Calculations on ordinary Ga–O bond in the vicinity of the interface of amorphous Al$_{2}$O$_{3}$ on amorphous InGaZnO$_{4}$ (1.1 Å into the amorphous InGaZnO4 from interface 2, total charge 0, reaction: Ga-O + H2 → Ga-H + H-O) with RPBE (remark: one path at one site in one model; may include a change elsewhere in the stack; the bonds that change differ from those named; not checked against measurements) yield an initial-state energy relative to the isolated neutral site and gas-phase H$_{2}$ of 1.75 eV, an energy of the transition state with respect to the neutral site plus free H$_{2}$ of 2.43 eV and a ΔE$_{FS}$ vs. neutral site + H$_{2}$(g) of 2.41 eV.
Calculations on near-interfacial V_O in an amorphous ZrO$_{2}$/SiO$_{2}$ bilayer, both layers amorphous (1.2 Å into the amorphous ZrO2 from interface 1, total charge 0, reaction: the O vacancy + H2 → 2 H on its cations) with r2SCAN+rVV10 (remark: one path at one site in one model; the bonds that change differ from those named; the H2 is bound to the site; may include a change elsewhere in the stack; not checked against measurements) yield an initial-state energy relative to the isolated neutral site and gas-phase H$_{2}$ of 0.25 eV, an energy of the transition state with respect to the neutral site plus free H$_{2}$ of 0.32 eV and a ΔE$_{FS}$ vs. neutral site + H$_{2}$(g) of -1.32 eV.
Calculations on an O vacancy near the interface of amorphous Al2O3 on amorphous In3GaZn2O8 (0.4 Å into the amorphous In3GaZn2O8 from interface 1, total charge 0, reaction: the O vacancy + H2 → 2 H on its cations) with RPBE (remark: one path at one site in one model; not checked against measurements) yield an initial-state energy relative to the isolated neutral site and gas-phase H$_{2}$ of 0.79 eV, an energy of the transition state with respect to the neutral site plus free H$_{2}$ of 1.48 eV and a ΔE$_{FS}$ vs. neutral site + H$_{2}$(g) of 0.51 eV.
With DFT-HSE06, we obtain for near-interfacial V_O in an amorphous HfO$_{2}$/In$_{3}$GaZn$_{2}$O$_{8}$ bilayer, both layers amorphous (6.3 Å into the amorphous In3GaZn2O8 from interface 2, total charge 0, reaction: the O vacancy + H2 → 2 H on its cations) (remark: one path at one site in one model; may include a change elsewhere in the stack; not checked against measurements) an initial-state energy relative to the isolated neutral site and gas-phase H$_{2}$ of 0.45 eV, an energy of the transition state with respect to the neutral site plus free H$_{2}$ of 1.17 eV and a ΔE$_{FS}$ vs. neutral site + H$_{2}$(g) of 0.09 eV.